{"formula": "TaCu2AgSe4", "sg": "#111", "xc": "r2SCAN+rVV10", "modulus of rigidity (G) [GPa]": 18, "Young's modulus [GPa]": 47}
{"formula": "Ag2BiNi2As3O12", "sg": "#142", "xc": "r2SCAN+U", "modulus of rigidity (G) [GPa]": 46, "Young's modulus [GPa]": 124}
{"formula": "BaS8", "sg": "#5", "xc": "r²SCAN", "modulus of rigidity (G) [GPa]": 6.2, "Young's modulus [GPa]": 16.2}
{"formula": "hafnium tungstate", "sg": "#15", "xc": "r2SCAN+U", "modulus of rigidity (G) [GPa]": 43, "Young's modulus [GPa]": 107}
{"formula": "Cs4TiO4", "sg": "P-1", "xc": "r²SCAN", "modulus of rigidity (G) [GPa]": 10, "Young's modulus [GPa]": 26}
{"formula": "Zn2MgO3", "sg": "#44", "xc": "r²SCAN", "modulus of rigidity (G) [GPa]": 44, "Young's modulus [GPa]": 120}
{"formula": "AlScF6", "sg": "#149", "xc": "r²SCAN", "modulus of rigidity (G) [GPa]": 50, "Young's modulus [GPa]": 121}
{"formula": "RhReTa2", "sg": "#225", "xc": "LDA", "modulus of rigidity (G) [GPa]": 68, "Young's modulus [GPa]": 188}
{"formula": "Mo2W2C3", "sg": "#194", "xc": "PBEsol", "modulus of rigidity (G) [GPa]": 169, "Young's modulus [GPa]": 437}
{"formula": "Al3ZnON3", "sg": "#156", "xc": "r²SCAN", "modulus of rigidity (G) [GPa]": 105, "Young's modulus [GPa]": 267}
{"formula": "IrSi2", "sg": "#225", "xc": "r²SCAN", "modulus of rigidity (G) [GPa]": 28, "Young's modulus [GPa]": 81}
{"formula": "NbBa2O4", "sg": "#123", "xc": "r²SCAN", "modulus of rigidity (G) [GPa]": 64, "Young's modulus [GPa]": 164}
{"formula": "SnCu4Mg", "sg": "#216", "xc": "r²SCAN", "modulus of rigidity (G) [GPa]": 65, "Young's modulus [GPa]": 164}
{"formula": "BiNd2Li3Te2O12", "sg": "#142", "xc": "r²SCAN", "modulus of rigidity (G) [GPa]": 65, "Young's modulus [GPa]": 165}
{"formula": "TiMo2C2", "sg": "R-3m", "xc": "r²SCAN", "modulus of rigidity (G) [GPa]": 127, "Young's modulus [GPa]": 330}
{"formula": "Rb3Ba2Cu2", "sg": "P-6m2", "xc": "r²SCAN", "modulus of rigidity (G) [GPa]": 2, "Young's modulus [GPa]": 6}
{"formula": "nickel perchlorate", "sg": "#205", "xc": "r2SCAN+U", "modulus of rigidity (G) [GPa]": 34, "Young's modulus [GPa]": 81}
{"formula": "NiLi2Si", "sg": "#131", "xc": "r²SCAN", "modulus of rigidity (G) [GPa]": 53, "Young's modulus [GPa]": 133}
{"formula": "Al5CoTe3O18", "sg": "#35", "xc": "r²SCAN", "modulus of rigidity (G) [GPa]": 145, "Young's modulus [GPa]": 359}
{"formula": "MgZnGe2As4", "sg": "P2221", "xc": "r2SCAN+rVV10", "modulus of rigidity (G) [GPa]": 35, "Young's modulus [GPa]": 89}
{"formula": "stannite CuZn2GaSe4", "sg": "I-42m", "xc": "r2SCAN+rVV10", "modulus of rigidity (G) [GPa]": 31, "Young's modulus [GPa]": 81}
{"formula": "monoclinic lithium metatitanate", "xc": "r2SCAN+U", "modulus of rigidity (G) [GPa]": 79, "Young's modulus [GPa]": 194}
{"formula": "DyAuAl", "sg": "Pnma", "xc": "r²SCAN", "modulus of rigidity (G) [GPa]": 50, "Young's modulus [GPa]": 129}
{"formula": "InBaO", "sg": "#123", "xc": "r²SCAN", "modulus of rigidity (G) [GPa]": 25, "Young's modulus [GPa]": 66}